DFT results

Bi4UY3 in Pm-3m by r2SCAN => formation energy -0.95 eV/atom
FeNb2 in I4/mmm, (1 0 0) facet, 7.8 Å slab by N12 => N(E) within ~0.2 eV of EF 1.396 states/eV per atom, spin polarisation of the electronic states near the Fermi level -8.81 %, largest on-site spin moment 1.888 Bohr magnetons
Ni3Pd4Co7 in P3m1 by PBEsol => N(E) within ~0.4 eV of EF 1.153 states/eV per atom, spin polarisation of the electronic states near the Fermi level -56.93 %, largest on-site spin moment 1.841 Bohr magnetons
In2Zr8C3N3 in P-3m1, hafnium substitutional on zirconium (Hf_Zr) (next to 6 C), 1 out of 24 by MACE-MPA-0 (machine-learned potential) => ΔE_sub -0.23 eV